DFT results

| compound | space group | functional | net spin moment [μ_B/atom] |
|---|---|---|---|
| VWC2 | R3m | DFT-PBE | 0.00 |